Relaxed structures from a DFT study of Mg on In's site next to Mg on In's site in In2O3 (Ia-3)

They can include metastable forms and reference structures, such as a clean host or a free molecule. Learned potentials proposed many of the starting structures, and made any amorphous part.

A periodic cell (In62Mg2O96, charge -2), relaxed in r2SCAN:
160
Lattice="-10.1569 0 10.1569 -10.1569 0 -10.1569 0 -10.1569 -10.1569" pbc="T T T"
O -8.967 -9.04 -16.808
O -11.73 -8.96 -16.354
In -10.158 -7.617 -15.577
In -7.615 -9.813 -15.236
O -13.657 -8.957 -14.115
O -9.042 -8.589 -14.039
O -11.272 -6.647 -14.042
O -6.275 -9.034 -13.665
In -9.821 -10.15 -12.687
In -14.88 -10.148 -12.686
In -12.694 -7.59 -12.662
In -7.625 -7.616 -12.69
In -10.534 -5.065 -12.648
O -11.366 -9.05 -11.729
O -8.959 -6.192 -11.724
O -14.128 -8.582 -11.356
O -11.291 -3.506 -11.352
O -8.596 -8.955 -11.266
O -3.964 -8.579 -11.346
O -6.194 -6.647 -11.35
O -11.745 -6.25 -11.261
In -10.208 -7.593 -10.48
In -2.541 -9.811 -10.158
In -7.626 -5.424 -10.154
In -12.711 -9.775 -10.113
Mg -12.71 -4.776 -10.133
In -15.161 -7.568 -9.769
In -5.082 -7.617 -9.808
In -10.185 -2.572 -9.823
O -16.805 -8.951 -9.048
O -6.649 -8.958 -9.037
O -1.118 -8.578 -8.961
O -9.031 -6.647 -8.959
O -13.626 -6.261 -9.042
O -3.506 -6.272 -9.041
O -8.577 -3.884 -9.037
O -14.104 -3.504 -8.961
O -11.725 -1.179 -9.042
O -11.294 -8.565 -8.948
O -14.026 -9.027 -8.559
O -3.884 -9.037 -8.582
O -16.447 -6.183 -8.574
O -6.269 -6.195 -8.583
O -11.355 -3.965 -8.608
O -8.964 -1.122 -8.59
In -14.819 -5.107 -7.652
In -12.692 -2.57 -7.652
In -15.555 -10.137 -7.631
In -10.541 -10.113 -7.629
In -17.767 -7.62 -7.625
Mg -12.704 -7.587 -7.646
In -7.626 -7.612 -7.613
In -2.538 -7.618 -7.618
In -9.86 -5.086 -7.623
In -4.733 -5.077 -7.615
In -7.623 -2.54 -7.62
In -10.504 -0.008 -7.621
O -8.954 -9.046 -6.656
O -11.362 -6.223 -6.665
O -1.196 -6.194 -6.654
O -16.414 -3.973 -6.658
O -14.035 -1.116 -6.655
O -6.273 -3.961 -6.648
O -16.366 -8.592 -6.272
O -6.19 -8.586 -6.274
O -14.102 -6.67 -6.283
O -3.961 -6.654 -6.278
O -9.039 -3.508 -6.271
O -11.278 -1.572 -6.278
O -11.753 -8.957 -6.211
O -18.744 -6.278 -6.195
O -8.587 -6.277 -6.192
O -13.647 -3.876 -6.184
O -3.508 -3.89 -6.196
O -6.648 -1.193 -6.201
In -10.202 -7.632 -5.459
In -15.222 -2.558 -5.439
In -5.078 -2.534 -5.418
In -7.627 -9.809 -5.083
In -12.688 -5.461 -5.123
In -2.535 -5.428 -5.073
In -17.766 -4.733 -5.084
In -7.622 -4.739 -5.08
In -12.702 -0.349 -5.085
In -15.219 -7.606 -4.761
In -5.074 -7.621 -4.727
In -10.164 -2.546 -4.738
O -16.808 -6.276 -3.961
O -6.642 -6.272 -3.955
O -11.734 -3.894 -3.965
O -1.577 -3.883 -3.971
O -8.59 -1.195 -3.959
O -13.672 -8.962 -3.947
O -9.047 -8.582 -3.89
O -11.273 -6.66 -3.872
O -16.35 -3.505 -3.881
O -6.201 -3.508 -3.884
O -14.123 -1.572 -3.882
O -3.956 -1.571 -3.88
O -6.276 -9.045 -3.509
O -14.037 -6.19 -3.498
O -3.884 -6.198 -3.519
O -19.123 -3.969 -3.504
O -8.963 -3.962 -3.505
O -11.354 -1.121 -3.512
In -12.703 -7.614 -2.541
In -7.613 -7.616 -2.538
In -15.58 -5.08 -2.542
In -10.509 -5.083 -2.548
In -5.404 -5.073 -2.517
In -2.548 -2.567 -2.508
In -17.782 -2.543 -2.537
In -12.697 -2.538 -2.542
In -7.616 -2.539 -2.535
In -4.736 -0.005 -2.54
O -11.356 -9.036 -1.57
O -8.963 -6.194 -1.571
O -14.039 -3.959 -1.568
O -3.882 -3.975 -1.554
O -16.432 -1.115 -1.574
O -6.275 -1.121 -1.565
O -6.189 -6.655 -1.188
O -11.272 -3.506 -1.195
O -19.194 -1.567 -1.191
O -9.047 -1.571 -1.196
O -8.591 -8.96 -1.12
O -11.731 -6.272 -1.111
O -16.801 -3.883 -1.116
O -6.666 -3.88 -1.111
O -13.658 -1.19 -1.109
O -3.515 -1.182 -1.115
In -10.158 -7.615 -0.349
In -5.05 -2.572 -0.33
In -15.232 -2.529 -0.346
In -7.606 -5.431 0.006
In -12.695 -4.728 0.001
In -17.775 -0.341 0.006
In -7.624 -0.344 0.003
In -10.162 -2.528 0.355
O -8.592 -3.882 1.116
O -11.74 -1.205 1.115
O -9.049 -6.65 1.196
O -14.119 -3.507 1.198
O -16.349 -1.57 1.197
O -6.202 -1.567 1.192
O -11.355 -3.967 1.574
O -8.972 -1.111 1.579
In -9.807 -5.079 2.539
In -12.694 -2.536 2.547
In -7.61 -2.544 2.538
In -5.424 -0.006 2.54
O -14.042 -1.13 3.515
O -9.036 -3.511 3.884
O -11.268 -1.581 3.879
O -6.648 -1.199 3.966
In -12.685 -0.326 5.072
In -10.167 -2.546 5.43
O -8.587 -1.2 6.193
O -11.358 -1.12 6.656
In -9.816 -0.002 7.613
